Calculated properties

crystal  theory  remark  result
LaGa2/silicon (111) metal-semiconductor junction  r²SCAN with HSE06 band edges  this method failed its lab check  Φ_Bn 0.30 eV; Φ_Bp 0.82 eV
P-43m Cu3TaS4(110) on I-42m Cu2CdSnTe4(101)  r²SCAN+rVV10 with HSE06 band edges  -  band offset VBM(Cu3TaS4) − VBM(Cu2CdSnTe4) -0.73 eV; band offset CBM(Cu3TaS4) − CBM(Cu2CdSnTe4) 1.61 eV
Ni2In3 (01-11) (P-3m1) grown on Cu15Si4 (100) (I-43d)  r²SCAN+rVV10  -  interfacial work of separation 2.32 J/m2; shortest interatomic distance across the interface 2.21 Å; contact potential V_c -0.44 eV
AlSb/CdS0.6875Se0.125Te0.1875 on GaSb(110)  HSE06+SOC  this method failed a lab check: barrier for electrons  band offset CBM(CdS0.6875Se0.125Te0.1875) − CBM(AlSb) -1.236 eV
platinum dioxide (100) (Pnnm) contacted by vanadium aluminum carbide (0001) (P63/mmc)  r²SCAN+rVV10 with HSE06 band edges  this method failed a lab check: a barrier's change between two metals on one substrate  Φ_Bn 1.03 eV; Φ_Bp 1.08 eV
tungsten mononitride (0001) (P-6m2) grown on silica (01-11) (P3221)  r²SCAN+rVV10  this method failed a lab check: work of separation  interfacial work of separation 2.01 J/m2
SiSn (12.5% Sn)/GeSn (3.125% Sn) heterojunction (substrate: Si0.25Ge0.75(001))  HSE06+SOC  -  band offset CBM(Ge0.96875Sn0.03125) − CBM(Si0.875Sn0.125) 0.401 eV; band offset VBM(Si0.875Sn0.125) − VBM(Ge0.96875Sn0.03125) -0.578 eV; calculated band gap E_g of Si0.875Sn0.125 0.768 eV; calculated band gap E_g of Ge0.96875Sn0.03125 0.591 eV
yttrium disilicide (11-20) (P6/mmm) grown on molybdenum diboride (01-12) (R-3m)  r²SCAN+rVV10  -  interfacial work of separation 3.00 J/m2; shortest interatomic distance across the interface 2.13 Å; contact potential V_c -0.42 eV
germanium monosulfide (100) (Pnma) grown on copper indium diselenide (110) (I-42d)  r²SCAN+rVV10  -  interfacial work of separation 0.33 J/m2; shortest interatomic distance across the interface 2.81 Å; interface dipole barrier -0.46 eV
1L hafnium disulfide supported on rhenium (0001)  r²SCAN+rVV10  -  unrelaxed work of separation W_sep 1.354 J/m2; out-of-plane spacing between the 2D layer and the electrode 2.245 Å; WF of the contact 5.050 eV; vacuum level change (sheet-covered minus bare surface) 0.016 eV
tantalum disilicide/silicon (110) metal-semiconductor junction, with O segregated at the interface  r²SCAN with HSE06 band edges  this method failed its lab check  Φ_Bn 0.45 eV; Φ_Bp 0.67 eV
silver selenate (011) (Fddd) grown on cadmium selenide (110) (F-43m)  r²SCAN+rVV10  -  interfacial work of separation 0.70 J/m2; shortest interatomic distance across the interface 2.32 Å; interface dipole barrier 0.04 eV